When tungsten substituting for copper at the (211) twin boundary in θ-CuAl2 (one solute atom per 0.74 nm²) is calculated with r2SCAN (remark: not checked against measurements; may depend strongly on the coverage), the Rice-Wang change in the work of separation per solute atom (negative if embrittling) (solute left where the cleavage finds it) is 0.14 eV, the change in the work of separation per area (solute left where the cleavage finds it) is 0.03 J/m² and the free-surface segregation energy from a substitutional site in bulk CuAl2 (negative if bound) (solute left where the cleavage finds it) is -0.60 eV.

When cleavage on the (001) plane of NiAl3 in Pnma (cementite-type structure, axes c < a < b, cut between atomic planes 1.10 Å apart, with Al outermost on both sides) is calculated with r2SCAN+rVV10 on r2SCAN geometries (remark: not checked against measurements), the relaxed work of separation (both faces together, in the 1×1 cell) is 3.29 J/m², the rigid work of separation (both faces together, unrelaxed) is 3.57 J/m² and the peak traction (in rigid separation, estimated at r2SCAN's peak opening) is 22.0 GPa.

We ran r2SCAN+rVV10//rev-vdW-DF2 on N2H4* → 2 NH2* on acac-precovered Ir(211) (1.6 acac/nm²) (1.82 nm² cell, acac: acetylacetonate) (remark: the same calculation in rev-vdW-DF2 missed its lab check on clean surfaces' barriers; the layer has a lower arrangement that the search missed; the layer rearranges into a higher form than its reference, and a lower one may exist; the search may have missed a lower arrangement of the layer; any barrier to entering the layer is left out) and found that its energy of the transition state relative to the gas-phase reactant is -1.88 eV.

When the band of the symmetric C-H stretch of CH3 bonded to Si (the lower in wavenumber of 2 such; one mode per cell) at the reacting site after the step O-H* + HfCl4 → O-HfCl3* + HCl on α-cristobalite SiO2(101) surface with 2.4 trimethylsiloxy and 2.4 OH groups per nm² (1.6 nm² cell) is calculated with PBEsol (remark: not checked against measurements; one of several forms of this termination; the product may have lower forms; rough, from few k-points), the infrared intensity (per cell, summed over both in-plane directions) is 58 km/mol.

When an F atom (bonded to C; one of 2 alike) of intact adsorbed CHF3 on monoclinic ZrO2(-111) hydroxylated to 4.5 bridged OH groups/nm² (coverage 0.75 per nm²) is calculated with HSE06 ΔSCF on r2SCAN+rVV10 geometries (remark: not checked against measurements), the core-level F 1s binding-energy shift (relative to F bonded to C in gaseous CHF3) is -0.85 eV.

When one Kr atom in amorphous Y2Si2O7 (at one cell's bottleneck, in a ring of 4 Y, 2 Si and 6 O atoms, centred 1.39 Å from the nearest atom of the undisturbed glass, closest contact Kr to O 2.71 Å) is calculated with r2SCAN+rVV10 (remark: a learned potential made the glass; bonds of the glass change; a lower path may be missing), the length of the hop over the barrier is 4.7 Å, the largest net move of an atom of the glass in the hop over the barrier is 0.7 Å, the barrier of that single hop from its shallower side (at coarser settings) is 2.72 eV and the barrier of that single hop from its deeper side (at coarser settings) is 3.21 eV.

When the aqueous cleavage of the Hf-N bond of Hf(OH)3-NHHf(OH)3 (a cluster model of the oxidised surface of a nitride of Hf) by HF (3 further explicit waters, etchant at 1 mol/L, a path on which the metal first binds the new group) is calculated with ωB97M-V/C-PCM//B3LYP-D4 (remark: this method missed its lab check; the change with temperature is unreliable; the metal has fewer neighbors than in many solids, so may react far more easily than its film; the metal may hold too few waters; ωB97M-V's barriers on metals are below measured ones; forms with a further bridge, which can be much lower, were left out), the log10 of the Eyring rate per bond in s⁻¹ (80 °C, 1 mol/L of etchant) is 0.5.

We ran ωB97M-V/SMD//B3LYP-D4 on In-O bond breaking by H3PO4(aq) in In2O3 modeled as an InCl2(H2O)-OIn(OH)2(H2O) cluster (3 further explicit waters, etchant at 1 mol/L, a path on which the metal first binds the new group) (remark: this method missed its lab check; the change with temperature is unreliable; the metal has fewer neighbors than in many solids, so may react far more easily than its film; the metal may hold too few waters; ωB97M-V's barriers on metals are below measured ones; forms with a further bridge, which can be much lower, were left out) and found that its Gibbs energy barrier at 80 °C (largest rise from the reactants or any minimum reached first) is 37.3 kJ/mol, its log10 of the Eyring rate per bond in s⁻¹ (80 °C, 1 mol/L of etchant) is 7.3, its Gibbs energy barrier at 160 °C (largest rise from the reactants or any minimum reached first) is 39.2 kJ/mol and its log10 of the Eyring rate per bond in s⁻¹ (160 °C, 1 mol/L of etchant) is 8.2.

We ran RPBE ΔSCF on r2SCAN+rVV10 geometries on a surface Ru atom (bonded to 9 Ru, and to Cl of the adsorbate; 1.2 Å below the adsorbate-free surface's top heavy atom; one of 4 alike) beside reacted WCl6 (split into Cl4W (on O and Ru) and 2 × Cl (on Ru)) on Ru(0001) with a quarter monolayer of atomic oxygen adsorbed at hcp hollows in a (2×2) arrangement (coverage 0.99 per nm²) (remark: its lab check passed, but had no case like this; other products may be lower) and found that its core-level Ru 3d5/2 binding energy (from the Fermi level, calibrated to one measured line) is 279.60 eV and its core-level Ru 3d5/2 binding-energy shift (relative to the substrate's own line) is -0.39 eV.

We ran BEEF-vdW on rescaled rev-vdW-DF2 geometries on a substitutional iridium impurity on a host site 2.2 Å below the stepped (211) face of rhodium (remark: the same calculation in rev-vdW-DF2 missed its lab check on pure metals) and found that its substitution energy (Ir taken from solid Ir, Rh returned to solid Rh) is -0.05 eV and its segregation energy (from the like site 4.5 Å deep, negative if this site is favored) is 0.01 eV.

When interstitial O in MgO in Fm-3m (net spin 0 μB at charge 0 and 1 μB at charge -1) is calculated with HSE06 (remark: one charge is never the lowest (negative U)), the mass-weighted displacement ΔQ between the charge states (0/-1) is 1.92 amu^½ Å and the largest displacement of an atom between the charge states (0/-1) is 0.24 Å.

When Re2 on S-deficient monolayer MoS2 (freestanding, one S vacancy per 16 top S sites) is calculated with r2SCAN+rVV10 (remark: this method missed its lab check; reactions weren't searched for, so a lower one may exist), the energy of a form that breaks surface bonds, relative to the lowest intact form is -0.69 eV.

We ran HSE06 on r2SCAN geometries on a Zn atom (bonded to 4 O; to 5 O without the defect; 2.85 Å from the defect) at an O vacancy holding two H (charge 0; as two H on metals; the missing O was bonded to 2 In and 2 Zn; nearest metals In at 2.2 Å, In at 2.2 Å, Zn at 2.4 Å, Zn at 3.1 Å and Zn at 3.1 Å) in non-crystalline In–Ga–Zn oxide with [In]:[Ga]:[Zn] = 2:1:3 (remark: such values missed their lab check; a learned potential made the glass) and found that its quadrupole coupling C_Q of ⁶⁷Zn is -17.8 MHz.

When an Al atom (bonded to 2 O at 1.70 to 1.85 Å and 2 As at 2.43 to 2.52 Å; 2.1 Å from the defect's centre; 0.9 Å into the amorphous Al2O3 from the interface) at an O vacancy (charge 0; 1.0 Å into the amorphous Al2O3 from the interface) in a stack of Al2O3/As-terminated In0.5Ga0.5As(001) is calculated with HSE06 ΔSCF (remark: atoms' shifts narrowly missed their lab check; one small model of the interface; the alloy is an ordered stand-in; includes a wider rearrangement of the stack; the frozen core made Al's shifts 12% off in test molecules), the core-level Al 2p binding-energy shift (relative to the same atom without the defect) is -0.95 eV.

When an ordered monolayer of the thiol C6H5F9S (R-SH → RS* + ½ H2, R = 1H,1H,2H,2H-perfluorohexyl) on clean Au(111) (3.43 molecules per nm², 1 per cell) is calculated with BEEF-vdW on rev-vdW-DF2 geometries (remark: not checked against measurements; without the herringbone reconstruction), the work function of the uncoated surface is 5.37 eV.

We ran r2SCAN on Te on As's site next to interstitial H in zinc-blende GaAs in F-43m (charge 0) (remark: such values missed their lab check; one k-point can split like atoms by about 0.3 eV) and found that its initial-state As 3d binding-energy shift from the perfect crystal (mean over 3 atoms 2.5 Å from the defect's centre) is -0.15 eV, its initial-state As 3d binding-energy shift from the perfect crystal (mean over 3 atoms 4.6 Å from the defect's centre) is -0.08 eV and its initial-state As 3d binding-energy shift from the perfect crystal (one atom 4.8 Å from the defect's centre) is 0.06 eV.